{"formula": "H-covered Si(001)-2×1, calculated in a cell of four dimers", "case": "reaction H* + H* → H2(g) (recombinative desorption) at neighbouring atoms of two dimers in one row (Si-H and Si-H), 1.18 nm² cell", "xc": "r2SCAN+rVV10", "zero-point correction to the activation barrier [eV]": -0.10, "zero-point correction to the reaction energy (to the separated products) [eV]": -0.16}